Computed values

A neutral Si-on-Mo antisite in MoSi2Ta3 (Fmm2, orthorhombic) (pure-element reservoirs, 36-atom supercell) was studied in BEEF-vdW (remark: doubtful: it includes the strain energy of another functional's geometry), where its formation energy equals 1.68 eV.